With DFT-r2SCAN, we obtain for CaAgAu intermetallic [Imm2] an intraband plasma frequency of 5.03 eV, a r.m.s. Fermi speed of 8.26 ×10⁵ m/s, a ρ$_{0λ}$ product of 16.7 ×10⁻¹⁶ Ω m², a smallest intraband plasma frequency of 4.42 eV, a plasma frequency along the direction where it is highest of 5.66 eV and a ρλ along the most favorable axis of 13.1 ×10⁻¹⁶ Ω m². With DFT-r2SCAN, we obtain for Ra2CaReO6 [Fm-3m] an intraband plasma frequency of 1.29 eV, a r.m.s. Fermi speed of 1.69 ×10⁵ m/s, a ρ$_{0λ}$ product of 57.6 ×10⁻¹⁶ Ω m² and a spin polarization P of the electric current of 100 %.